Relaxed structures from a DFT study of F2 adsorbed on Si0.5Ge0.5(100), with OH on each dimer's Si and H on its Ge, on alternate sides of the row

They can include metastable forms and reference structures, such as a clean host or a free molecule. Learned potentials proposed many of the starting structures, and made any amorphous part.

A slab (F2Ge28H24O4Si28), relaxed in r2SCAN+rVV10 with the first 32 atoms held:
86
Lattice="11.0667 0 0 0 11.0667 0 0 0 28" pbc="T T F"
H 3.598 0.842 5.015
H 9.121 0.841 5.006
H 4.704 1.916 5.021
H 10.257 1.954 5.036
H 0.807 3.582 5.037
H 6.372 3.599 5.017
H 1.93 4.685 5.029
H 7.483 4.721 5.046
H 9.133 6.326 5.044
H 3.584 6.371 5
H 4.724 7.489 5.036
H 10.237 7.505 5.044
H 0.831 9.102 5.049
H 6.342 9.119 5.042
H 1.928 10.234 5.017
H 7.467 10.225 5.018
Ge 2.767 0 5.959
Ge 8.3 0 5.959
Si 0 2.767 5.959
Ge 5.533 2.767 5.959
Ge 2.767 5.533 5.959
Si 8.3 5.533 5.959
Si 0 8.3 5.959
Si 5.533 8.3 5.959
Si 1.383 1.383 7.343
Ge 6.917 1.383 7.343
Si 4.15 4.15 7.343
Ge 9.683 4.15 7.343
Si 1.383 6.917 7.343
Si 6.917 6.917 7.343
Ge 4.15 9.683 7.343
Ge 9.683 9.683 7.343
Si 2.748 2.798 8.671
Si 0.033 5.522 8.699
Ge 5.527 5.536 8.723
Ge 2.751 8.28 8.742
Si 8.264 8.291 8.688
Si 5.542 11.064 8.714
Ge 0.001 0.038 8.765
Ge 8.335 2.735 8.788
Ge 4.143 1.404 10.033
Ge 9.646 6.886 10.026
Si 1.376 4.133 10.076
Si 6.928 4.158 10.055
Si 1.398 9.695 10.071
Ge 6.905 9.672 10.127
Si 9.716 1.391 10.229
Ge 4.157 6.925 10.223
Ge 5.569 2.817 11.44
Si 8.229 5.519 11.396
Ge 11.047 8.319 11.39
Si 2.772 11.061 11.373
Si 0.076 2.777 11.517
Ge 2.69 5.489 11.579
Si 5.543 8.342 11.605
Ge 8.322 11.036 11.616
Si 1.437 1.29 12.818
Ge 9.701 4.25 12.792
Si 6.969 6.901 12.833
Si 4.088 9.769 12.843
Ge 4.156 4.102 12.941
Si 9.761 9.608 12.926
Ge 6.826 1.393 12.972
Ge 1.289 6.973 12.95
Ge 3.237 2.178 14.14
Ge 8.63 2.546 14.145
Ge 8.794 7.779 14.138
Ge 2.269 8.88 14.114
Si 0.5 10.58 14.082
Si 4.975 0.437 14.156
Si 5.543 5.601 14.168
Si 10.528 6.031 14.161
H 9.689 1.448 14.355
O 4.675 6.682 15.042
F 6.412 4.696 15.169
H 2.807 2.519 15.581
H 3.924 6.386 15.563
H 8.363 8.14 15.565
H 2.63 8.58 15.576
O 0.074 10.936 15.645
O 10.928 5.521 15.681
O 5.318 10.963 15.68
F 8.451 3.111 15.809
H 10.283 4.947 16.11
H 0.746 0.27 16.203
H 5.82 0.482 16.253

A slab (F2Ge28H24O4Si28), relaxed in r2SCAN+rVV10 with the first 32 atoms held:
86
Lattice="11.0667 0 0 0 11.0667 0 0 0 28" pbc="T T F"
H 3.598 0.842 5.015
H 9.121 0.841 5.006
H 4.704 1.916 5.021
H 10.257 1.954 5.036
H 0.807 3.582 5.037
H 6.372 3.599 5.017
H 1.93 4.685 5.029
H 7.483 4.721 5.046
H 9.133 6.326 5.044
H 3.584 6.371 5
H 4.724 7.489 5.036
H 10.237 7.505 5.044
H 0.831 9.102 5.049
H 6.342 9.119 5.042
H 1.928 10.234 5.017
H 7.467 10.225 5.018
Ge 2.767 0 5.959
Ge 8.3 0 5.959
Si 0 2.767 5.959
Ge 5.533 2.767 5.959
Ge 2.767 5.533 5.959
Si 8.3 5.533 5.959
Si 0 8.3 5.959
Si 5.533 8.3 5.959
Si 1.383 1.383 7.343
Ge 6.917 1.383 7.343
Si 4.15 4.15 7.343
Ge 9.683 4.15 7.343
Si 1.383 6.917 7.343
Si 6.917 6.917 7.343
Ge 4.15 9.683 7.343
Ge 9.683 9.683 7.343
Si 2.731 2.784 8.674
Si 0.042 5.53 8.699
Ge 5.536 5.533 8.723
Ge 2.758 8.274 8.745
Si 8.275 8.295 8.688
Si 5.532 11.055 8.713
Ge 11.064 0.047 8.764
Ge 8.331 2.742 8.786
Ge 4.1 1.361 10.032
Ge 9.689 6.923 10.03
Si 1.361 4.123 10.081
Si 6.937 4.163 10.065
Si 1.401 9.703 10.059
Ge 6.907 9.671 10.121
Si 9.71 1.4 10.226
Ge 4.164 6.916 10.227
Ge 5.526 2.782 11.375
Si 8.282 5.551 11.369
Ge 0.015 8.375 11.427
Si 2.73 11.023 11.427
Si 0.035 2.799 11.541
Ge 2.712 5.449 11.568
Si 5.572 8.323 11.607
Ge 8.303 11.059 11.599
Si 1.435 1.355 12.813
Si 6.984 6.847 12.846
Ge 6.822 1.434 12.928
Ge 9.63 4.233 12.857
Ge 1.276 6.913 12.91
Si 9.707 9.632 12.913
Si 4.139 9.768 12.86
Ge 4.216 4.091 12.954
Si 0.014 0.021 14.128
Si 6.07 5.075 14.131
Ge 8.788 7.78 14.136
Ge 3.044 8.046 14.124
Si 5.012 0.456 14.153
Ge 3.26 2.188 14.152
Ge 7.768 3.317 14.152
Si 10.516 6.026 14.164
H 4.152 6.967 14.27
O 10.082 0.924 15.069
F 0.984 10.22 15.073
H 10.432 1.711 15.5
H 2.825 2.533 15.587
H 8.151 2.997 15.605
H 8.365 8.148 15.565
O 5.81 5.409 15.73
O 10.898 5.484 15.679
O 5.408 10.961 15.655
F 2.674 8.292 15.823
H 5.2 6.126 15.933
H 5.945 0.461 16.216
H 0.289 6.101 16.259

A slab (F2Ge28H24O4Si28), relaxed in r2SCAN+rVV10 with the first 32 atoms held:
86
Lattice="11.0667 0 0 0 11.0667 0 0 0 28" pbc="T T F"
H 3.598 0.842 5.015
H 9.121 0.841 5.006
H 4.704 1.916 5.021
H 10.257 1.954 5.036
H 0.807 3.582 5.037
H 6.372 3.599 5.017
H 1.93 4.685 5.029
H 7.483 4.721 5.046
H 9.133 6.326 5.044
H 3.584 6.371 5
H 4.724 7.489 5.036
H 10.237 7.505 5.044
H 0.831 9.102 5.049
H 6.342 9.119 5.042
H 1.928 10.234 5.017
H 7.467 10.225 5.018
Ge 2.767 0 5.959
Ge 8.3 0 5.959
Si 0 2.767 5.959
Ge 5.533 2.767 5.959
Ge 2.767 5.533 5.959
Si 8.3 5.533 5.959
Si 0 8.3 5.959
Si 5.533 8.3 5.959
Si 1.383 1.383 7.343
Ge 6.917 1.383 7.343
Si 4.15 4.15 7.343
Ge 9.683 4.15 7.343
Si 1.383 6.917 7.343
Si 6.917 6.917 7.343
Ge 4.15 9.683 7.343
Ge 9.683 9.683 7.343
Si 5.531 0.018 8.698
Si 2.726 2.81 8.688
Si 0.066 5.509 8.718
Ge 5.534 5.526 8.721
Ge 2.762 8.255 8.741
Si 8.266 8.295 8.675
Ge -0.001 0.043 8.759
Ge 8.316 2.745 8.79
Ge 4.123 1.411 10.022
Ge 9.665 6.893 9.992
Si 1.4 9.681 10.037
Si 6.904 4.151 10.084
Ge 6.923 9.716 10.082
Si 9.709 1.407 10.213
Si 1.402 4.139 10.178
Ge 4.174 6.897 10.234
Si 2.755 11.042 11.337
Si 8.256 5.537 11.362
Ge 0.005 8.303 11.363
Ge 5.537 2.783 11.461
Si 5.541 8.403 11.519
Si 0.004 2.784 11.568
Ge 8.346 11.041 11.595
Ge 2.798 5.467 11.721
Si 7.047 7.048 12.698
Si 1.37 1.237 12.754
Si 4.064 9.741 12.807
Ge 6.835 1.347 12.936
Ge 9.592 4.24 12.879
Ge 1.283 6.958 12.949
Si 9.775 9.598 12.881
Ge 4.22 3.972 13.155
F 5.999 6.223 13.633
Si 4.967 0.376 14.113
Ge 3.147 2.015 14.098
Ge 8.8 7.817 14.114
Ge 2.245 8.873 14.108
Si 0.467 10.579 14.052
Si 10.497 6.047 14.158
Ge 7.941 3.075 14.26
Si 5.859 4.069 14.991
H 8.607 2.482 15.513
H 8.31 8.213 15.511
H 2.687 2.297 15.551
H 2.659 8.556 15.555
O 5.342 10.941 15.641
O 11.06 11.036 15.575
O 10.824 5.501 15.688
H 0.562 0.599 16.028
O 5.459 2.832 16.038
F 5.862 5.343 15.957
H 5.676 0.597 16.186
H 0.059 6.149 16.329
H 4.663 2.967 16.563

A slab (F2Ge28H24O4Si28), relaxed in r2SCAN+rVV10 with the first 32 atoms held:
86
Lattice="11.0667 0 0 0 11.0667 0 0 0 28" pbc="T T F"
H 3.598 0.842 5.015
H 9.121 0.841 5.006
H 4.704 1.916 5.021
H 10.257 1.954 5.036
H 0.807 3.582 5.037
H 6.372 3.599 5.017
H 1.93 4.685 5.029
H 7.483 4.721 5.046
H 9.133 6.326 5.044
H 3.584 6.371 5
H 4.724 7.489 5.036
H 10.237 7.505 5.044
H 0.831 9.102 5.049
H 6.342 9.119 5.042
H 1.928 10.234 5.017
H 7.467 10.225 5.018
Ge 2.767 0 5.959
Ge 8.3 0 5.959
Si 0 2.767 5.959
Ge 5.533 2.767 5.959
Ge 2.767 5.533 5.959
Si 8.3 5.533 5.959
Si 0 8.3 5.959
Si 5.533 8.3 5.959
Si 1.383 1.383 7.343
Ge 6.917 1.383 7.343
Si 4.15 4.15 7.343
Ge 9.683 4.15 7.343
Si 1.383 6.917 7.343
Si 6.917 6.917 7.343
Ge 4.15 9.683 7.343
Ge 9.683 9.683 7.343
Si 2.724 2.807 8.694
Si 0.054 5.51 8.717
Ge 5.542 5.523 8.733
Si 8.25 8.311 8.699
Si 5.543 11.057 8.733
Ge 11.06 0.05 8.77
Ge 8.338 2.739 8.807
Ge 2.756 8.269 8.758
Ge 4.117 1.393 10.01
Ge 9.659 6.902 9.974
Si 1.396 9.709 10.046
Si 6.937 4.153 10.078
Si 1.368 4.122 10.153
Ge 4.165 6.897 10.225
Ge 6.902 9.678 10.176
Si 9.721 1.398 10.251
Ge 5.529 2.793 11.449
Si 8.282 5.558 11.401
Ge 11.056 8.319 11.382
Si 2.768 11.041 11.401
Si 0.039 2.767 11.636
Si 5.535 8.299 11.641
Ge 8.336 0.006 11.679
Ge 2.736 5.466 11.661
Si 6.984 6.884 12.845
Si 4.082 9.717 12.84
Si 1.479 1.29 12.866
Ge 9.636 4.258 12.896
Ge 1.276 6.954 12.918
Si 9.771 9.596 12.918
Ge 6.826 1.438 12.997
Ge 4.203 4.074 13.047
Si 0.537 10.559 14.137
Si 5.003 0.341 14.221
Si 6.063 5.177 14.239
Ge 8.773 7.792 14.204
Ge 2.277 8.822 14.172
Ge 3.294 2.119 14.281
Ge 7.752 3.371 14.267
Si 10.524 6.078 14.325
F 5.505 8.289 14.907
F 2.292 5.066 15.072
H 1.359 5.278 15.452
H 5.57 6.866 15.524
H 5.506 9.702 15.487
O 0.122 0.061 15.624
H 8.299 8.261 15.578
H 2.675 8.458 15.601
O 5.422 10.709 15.617
H 2.819 2.463 15.689
H 8.21 2.98 15.675
O 0.059 5.659 15.709
O 5.729 5.873 15.654
H 0.098 10.529 16.375

A slab (Ge28H24O4Si28), relaxed in r2SCAN+rVV10 with the first 32 atoms held:
84
Lattice="11.0667 0 0 0 11.0667 0 0 0 28" pbc="T T F"
H 3.598 0.842 5.015
H 9.121 0.841 5.006
H 4.704 1.916 5.021
H 10.257 1.954 5.036
H 0.807 3.582 5.037
H 6.372 3.599 5.017
H 1.93 4.685 5.029
H 7.483 4.721 5.046
H 9.133 6.326 5.044
H 3.584 6.371 5
H 4.724 7.489 5.036
H 10.237 7.505 5.044
H 0.831 9.102 5.049
H 6.342 9.119 5.042
H 1.928 10.234 5.017
H 7.467 10.225 5.018
Ge 2.767 0 5.959
Ge 8.3 0 5.959
Si 0 2.767 5.959
Ge 5.533 2.767 5.959
Ge 2.767 5.533 5.959
Si 8.3 5.533 5.959
Si 0 8.3 5.959
Si 5.533 8.3 5.959
Si 1.383 1.383 7.343
Ge 6.917 1.383 7.343
Si 4.15 4.15 7.343
Ge 9.683 4.15 7.343
Si 1.383 6.917 7.343
Si 6.917 6.917 7.343
Ge 4.15 9.683 7.343
Ge 9.683 9.683 7.343
Si 2.716 2.815 8.669
Si 0.046 5.519 8.701
Ge 5.553 5.522 8.728
Ge 2.751 8.275 8.745
Si 8.257 8.301 8.689
Si 5.551 11.046 8.715
Ge 0.002 0.037 8.753
Ge 8.332 2.743 8.789
Ge 4.111 1.395 9.967
Ge 9.665 6.9 9.994
Si 1.352 4.133 10.131
Si 6.963 4.171 10.097
Si 1.392 9.696 10.066
Si 9.71 1.381 10.207
Ge 4.176 6.917 10.21
Ge 6.908 9.66 10.169
Si 2.778 11.06 11.346
Ge 5.518 2.782 11.36
Si 8.311 5.571 11.417
Ge 10.999 8.354 11.384
Si 0.042 2.73 11.552
Ge 2.748 5.472 11.597
Si 5.553 8.287 11.642
Ge 8.345 11.052 11.63
Si 1.459 1.287 12.803
Ge 9.511 4.03 12.846
Ge 1.444 7.145 12.82
Si 4.117 9.789 12.806
Ge 6.771 1.377 12.892
Si 7.014 6.863 12.889
Ge 4.215 4.08 12.962
Si 9.741 9.605 12.961
Si 4.987 0.427 14.107
Ge 3.256 2.165 14.134
Ge 7.643 3.228 14.148
Si 6.04 5.091 14.129
Ge 2.322 8.984 14.109
Si 0.486 10.625 14.075
H 0.764 6.548 14.18
Ge 8.772 7.819 14.243
O 10.312 4.757 14.299
Si 10.484 6.144 15.136
H 2.69 8.507 15.52
H 8.081 8.463 15.469
O 0.008 0.007 15.596
H 2.814 2.5 15.57
H 8.155 2.894 15.559
O 5.366 10.935 15.62
O 5.591 5.522 15.663
H 6.019 6.296 16.04
H 0.606 0.571 16.095
H 5.942 0.417 16.158
